At the rVV10 level, an atomically thin sheet of InSe₂ (C2/m) (3-layer slab) shows a cleavage energy of 0.41 J/m2.
At the PET-OMat-S (machine-learned potential) level, SnMg₄Te₅ (Imm2) shows a formation energy of -0.70 eV/atom.
According to HSE06 hybrid DFT, Tl₂O (R3̄m) has a calculated widest gap near the Fermi level of 0.993 eV and a calculated gap between filled and empty levels of 0.993 eV.
According to r2SCAN+rVV10, the (100) surface of CaCoSi (P4/nmm) (5.8 Å film) has a surface energy of 1.48 J/m2.